{"formula": "MgZn3S2Se2", "sg": "Amm2", "xc": "DD-PBE0", "computed E_gap [eV]": 3.08}
{"formula": "BeZnSe2", "sg": "Pna21", "case": "at 3 GPa", "xc": "DFT (r2SCAN)", "static εr": 8.2}